DFT results

According to r2SCAN-D4//PBE0-D3(BJ), the gas-phase reaction Ta(NtBu)(NEtMe)3 → Ta(NtBu)H(NEtMe)2 + MeN=CHMe (remark: not checked against measurements) has an enthalpy of activation at 298 K (one step) of 172.5 kJ/mol.

According to rev-vdW-DF2//PBE0-D3(BJ), the gas-phase reaction Al(N(CH3)2)2Cp → Al(CH3NCH2)Cp + HN(CH3)2 (remark: the same calculation in ωB97M-V missed its lab check on main-group barriers; the saddle lies below the separated products) has an activation enthalpy at 298 K (one step) of 189.0 kJ/mol.